With r²SCAN, we obtain for GeTe [Ibam] (remark: doubtful: it includes the strain energy of another functional's geometry) a formation enthalpy of 0.10 eV atom⁻¹. When GeTe (R3m) is measured, the formation enthalpy is -33.5 kJ/mol.
With PBEsol, we obtain for FeCo4Ni [P3m1] ((0001) in-plane biaxial strain of -0.5%) an average DOS within approximately ±0.2 eV of the Fermi level of 0.924 states/eV per atom, a spin polarisation near the Fermi level of -52.22 %, a maximum site-projected spin moment of 2.218 μB, a total energy per atom referenced to zero strain of 1.025 meV/atom and a mean in-plane stress (negative in compression) of -2.494 GPa.
Calculations on W3MoSi8 [C2/m] (at 10 GPa) with PBE yield an average DOS within approximately ±0.4 eV of the Fermi level of 0.119 states/eV per atom.
Calculations on YInGa4Al2N8 [Pm] (-2.4% uniaxial strain along [100]) with PET-MAD-S 1.6 (machine-learned potential) yield a V/N of 12.3 Å3/atom.
With PET-MAD-S 1.6 (machine-learned potential), we obtain for pyrite-type CdSe2 a V/N of 24.8 Å3/atom.
Calculations on Pb2InSbO6 [P4/mmm] with AM05 yield a computed electronic band gap of 0.46 eV.
Calculations on ordered Mg0.75Zn0.25O [R-3m] (under uniaxial strain of +1% in the [11-20] direction, other dimensions fixed) with rigid-ion Morse (force field) yield a lowest Γ-point phonon frequency excluding acoustic modes (imaginary reported as negative) of 126.8 cm⁻¹.
Calculations on Li6CdZn [R-3m] (-1.2% biaxial strain in the (0001) plane) with PBEsol yield a (0001) out-of-plane strain of 0.807 %.
With PBE, we obtain for BaSrF4 [Imma] a configurational energy (R-3m ordering taken as zero) of 0.051 meV/atom.
Calculations on TaMo2 [Fmmm] with PBE yield a formation enthalpy of -0.09 eV atom⁻¹.
With r²SCAN, we obtain for RuNiAl2 [P4/mmm] a N(E_F) of 0.334 states/eV per atom and an average band velocity magnitude at E_F of 5.489 10⁵ m/s.
Calculations on Ca2MnO3F [P4/nmm] with PBE+U yield a unit cell dimension a of 3.777 Å and a c-axis lattice parameter of 12.72 Å.